Computed values

- tantalum platinum telluride (TaPtTe₄) (space group P2/m): rVV10 average volume per atom 28.6 Å3/atom
- hexagonal close-packed Zn, biaxially strained by +2.25% in the (112̄0) plane, cell otherwise fixed: DFT-PBEsol calculated electronic band gap 0.00 eV [measured: unstrained Zn (P63/mmc): band gap 0 eV (a metal, no gap)]
- lithium tantalum niobium oxide (Li₂TaNbO₆) (space group R3), biaxially strained by -1.5% in the (0001) plane: DFT-PBE unit-cell edge length a 5.109 angstrom, c lattice constant 14.08 angstrom, mass per unit volume 6.005 g cm⁻³, avg. NN distance rNN 1.928 angstrom, shortest Nb nearest-neighbour distance 1.899 angstrom, maximum first-shell Nb–neighbour separation r_max 2.118 angstrom
- ZrGe₂SiO₈ (space group P3m1): AM05 electron effective mass 0.48 mₑ
- hafnium titanium iridium silicide (HfTiIr₂Si₄) (space group Pm): PET-MAD-S 1.6 (machine-learned potential) softest optical mode frequency at q = 0 (negative if unstable) 56.40 cm-1
- Sn2GeSi (space group P3m1), -0.75% biaxial strain in the (0001) plane: DFT-PBE (remark: without LO-TO splitting) highest optical phonon frequency at Γ 327 cm-1
- HfNbGe2Si2 (space group C2): DFT-PBE D(E) averaged from about 0.2 eV below to about 0.2 eV above EF 0.285 states/eV per atom
- diamond-cubic Ge (space group Fd-3m): DFT (LDA) D(E) averaged from about 0.2 eV below to about 0.2 eV above EF 0.017 states/eV per atom
- cubic CaRuO₃ (space group Pm3̄m): DFT-PBEsol magnetic moment per atom 0.30 Bohr magnetons per atom
- ordered Cd₀.₄Zn₀.₆O (space group R3m): DFT (LDA) enthalpy of formation -1.48 eV per atom
- potassium sodium chromium fluoride (K₂NaCr₃F₁₂) (space group R3̄m): PBE+U largest single-site spin moment (m_max) 2.900 Bohr magnetons
- BiSbTe₂Se, sheet: DFT-PBEsol (remark: doubtful) conduction band minimum below the vacuum level 4.77 eV
- nickel telluride (NiTe) (space group P6₃/mmc), using the PdTe cell parameters: DFT (r2SCAN) magnetic moment per atom 0.09 Bohr magnetons per atom
- In₃AlP₃As (space group Amm2), at 1 GPa: DFT-PBE D(E) averaged from about 0.2 eV below to about 0.2 eV above EF 0.506 states/eV per atom
- TiSiC₂ (space group Ima2): DFT-PBEsol electron effective mass 0.84 mₑ
- Cd₄SSeTe₂ (space group Pmm2): DFT-PBE (remark: without LO-TO splitting) highest optical phonon frequency at Γ 176 cm-1